First-principles data

Crystal, Symmetry, System, Method, Remark, Result
LaAg, "Pm-3m, cubic", in the unit cell of MgLa, DFT-PBEsol, -, nearest-neighbor distance averaged over all atoms 3.382 Å; average nearest-neighbor distance at the 8-coordinate Ag site 3.382 Å
Au6PdZn, "I4/mmm, tetragonal", in the unit cell of CdPdAu6, DFT (LDA), doubtful, density of states within about 0.2 eV of the Fermi energy 0.337 states/eV per atom
Ge3N4, P31c, -2.4% uniaxial strain along [11-20], DFT-PBEsol, doubtful: two programs disagree under PBEsol, ΔE vs. the undeformed cell 5.311 meV per atom
Pt3Cu2La, "Cmmm, orthorhombic", -, HSEsol, -, average volume per atom 17.0 Å³ per atom
MoGe, "Pm-3m, cubic", in the unit cell of MoSi, DFT-r2SCAN, -, calculated VBM–CBM gap 0.00 eV
Cd3Zn2S3Se2, R3m, -, DFT-r2SCAN, -, formation energy from the elements -0.84 eV atom⁻¹
ZnCo4Cr3, "R-3m, rhombohedral", -, DFT-r2SCAN, without LO-TO splitting, highest-frequency Γ mode without LO–TO splitting 283 cm-1
ZrTe2, R-3m, -, optB88-vdW, -, average volume per atom 32.7 Å³ per atom
In3Rh2, "P-3m1, trigonal", "-2.4% strain along [0001], no Poisson relaxation", DFT-HSE06, without LO-TO splitting, highest-frequency Γ mode without LO–TO splitting 220 cm-1
Sr3SSe2, P-3m1, -, mTASK, -, directionally averaged hole effective mass (harmonic mean) 0.654 m_e
Zn2NbTi, "P4/mmm, tetragonal", -, PET-MAD-S 1.6 (machine-learned potential), -, G_Hill 57.22 GPa; VRH Young's modulus 149.0 GPa; C11 162.6 GPa; C12 95.49 GPa; C13 108.1 GPa; C33 185.4 GPa
ScZr, "Pbcm, orthorhombic", superlattice with a 2 + 2 repeat, DFT-r2SCAN, -, average distance from Sc to its 12 nearest neighbors 3.262 Å
GaCu2Sr, "C2/m, monoclinic", -, HISS, doubtful, density of states within about 0.4 eV of the Fermi energy 0.409 states/eV per atom
SnCl3Br, "Pmn2_1, orthorhombic", under 4.5 GPa pressure, rVV10, -, average volume per atom 25.5 Å³ per atom
AuTa, "P4/mmm, tetragonal", in the unit cell of TaPt, DFT-r2SCAN, -, ab-plane electron-phonon resistivity at 300 K 8.640 μΩ cm; c-axis resistivity due to electron-phonon scattering at 300 K 15.03 μΩ cm; electron-phonon coupling strength λ 0.449; electron mean free path (EMFP) at 300 K 8.496 nm
Al3CuAg2, "Cmmm, orthorhombic", -, PET-OMat-S (machine-learned potential), without LO-TO splitting, highest-frequency Γ mode without LO–TO splitting 282 cm-1